First-principles data

Within LDA (VWN), trigonal titanium(IV) sulfide (TiS2) [P-3m1] (remark: doubtful) is found to have an electronic density of states near the Fermi level (within about 0.2 eV) of 0.206 states/eV per atom. rhombohedral OsPt4 [R-3m] was studied in DFT-LDA, where its electronic density of states near the Fermi level (within about 0.2 eV) equals 1.210 states/eV per atom. Within r2SCAN+rVV10, a (010) slab of orthorhombic Ni2GeSi [Pmc21] (5.6 Å film) is found to have an electronic density of states near the Fermi level (within about 0.2 eV) of 0.611 states/eV per atom. Nb2WCN2 [P3m1] was studied in r²SCAN, where its electronic density of states near the Fermi level (within about 0.2 eV) equals 0.146 states/eV per atom. monoclinic cobalt monogermanide was studied in r²SCAN, where its electronic density of states near the Fermi level (within about 0.2 eV) equals 0.524 states/eV per atom. The (001) surface of C54 TiSi2 [Fddd] (8.6 Å film) was studied in DFT-LDA, where its electronic density of states near the Fermi level (within about 0.2 eV) equals 0.780 states/eV per atom. Within GGA-PBEsol, a (11-20) slab of hexagonal CrNbC2 [P-6m2] (8.7 Å film) (remark: doubtful) is found to have an electronic density of states near the Fermi level (within about 0.2 eV) of 0.757 states/eV per atom. Within DFT-LDA, a (10-10) slab of alpha-scandium (11.5 Å film) is found to have an electronic density of states near the Fermi level (within about 0.2 eV) of 2.022 states/eV per atom. A (111) slab of L12 MnNi3 (8.2 Å film) was studied in GGA-PBE, where its electronic density of states near the Fermi level (within about 0.2 eV) equals 1.063 states/eV per atom, its spin polarisation of the electronic states near the Fermi level equals -28.39 % and its maximum spin magnetic moment on a single atom equals 3.651 μ_B. Within DFT-LDA, a sheet of B2CTe [P3m1] (2 layers) is found to have an electronic density of states near the Fermi level (within about 0.2 eV) of 0.286 states/eV per atom. A (110) slab of monoclinic NbW2Si6 [C2/m] (8.6 Å film) was studied in rSCAN, where its electronic density of states near the Fermi level (within about 0.2 eV) equals 0.406 states/eV per atom. A (11-20) slab of L11 CuNi [R-3m] (7.4 Å film) was studied in GGA-PBEsol, where its electronic density of states near the Fermi level (within about 0.2 eV) equals 1.224 states/eV per atom. Within DFT-LDA, a (11-20) slab of trigonal InBP2 [P3m1] (5.4 Å film) is found to have an electronic density of states near the Fermi level (within about 0.2 eV) of 0.385 states/eV per atom. A (110)-oriented film of CaAu2Cd (about 7 Å thick, with Ag for the outermost Ca) was studied in optB86b-vdW (remark: doubtful), where its electronic density of states near the Fermi level (within about 0.2 eV) equals 0.431 states/eV per atom. A (110) slab of cubic CoNiSi [F-43m] (9.5 Å film) was studied in GGA-PBEsol, where its electronic density of states near the Fermi level (within about 0.2 eV) equals 1.579 states/eV per atom, its spin polarisation of the electronic states near the Fermi level equals -62.97 % and its maximum spin magnetic moment on a single atom equals 1.575 μ_B. A (11-20) slab of rhombohedral MoSiC2 [R3m] (9.3 Å film) was studied in GGA-PBE, where its electronic density of states near the Fermi level (within about 0.2 eV) equals 0.465 states/eV per atom. A (110) slab of CsCl-type HfRu (6.8 Å film) was studied in r²SCAN, where its electronic density of states near the Fermi level (within about 0.2 eV) equals 0.578 states/eV per atom. A (11-20) slab of hexagonal Ni2AsSb [P-6m2] (5.6 Å film) was studied in GGA-PBEsol, where its electronic density of states near the Fermi level (within about 0.2 eV) equals 0.690 states/eV per atom. Zr3TiN2 [Amm2] was studied in GGA-PBE, where its electronic density of states near the Fermi level (within about 0.2 eV) equals 0.522 states/eV per atom, its modulus of rigidity (Hill average) equals 92.13 GPa and its Young's modulus E in the Hill approximation equals 235.9 GPa. The (110) surface of Fe2CoNi [P4/mmm] (4.1 Å film) was studied in GGA-PBE, where its electronic density of states near the Fermi level (within about 0.2 eV) equals 0.715 states/eV per atom, its spin polarisation of the electronic states near the Fermi level equals -58.37 % and its maximum spin magnetic moment on a single atom equals 2.954 μ_B. Within r²SCAN, a (100) slab of monoclinic Ti5MoN6 [C2/m] (13.4 Å film) is found to have an electronic density of states near the Fermi level (within about 0.2 eV) of 0.438 states/eV per atom. Within DFT-LDA, a (100) slab of orthorhombic Ag2CuSn [Pmn21] (6.9 Å film) is found to have an electronic density of states near the Fermi level (within about 0.2 eV) of 0.333 states/eV per atom. Within GGA-PBE, a (100) slab of tetragonal BaCoNiAs2 [I-4m2] (4.0 Å film) is found to have an electronic density of states near the Fermi level (within about 0.2 eV) of 0.737 states/eV per atom, a spin polarisation of the electronic states near the Fermi level of -42.29 % and a maximum spin magnetic moment on a single atom of 0.923 μ_B. Within revPBE+D3(BJ), a (11-20) slab of rhombohedral SrCu2Ga [R-3m] (8.5 Å film) is found to have an electronic density of states near the Fermi level (within about 0.2 eV) of 0.665 states/eV per atom.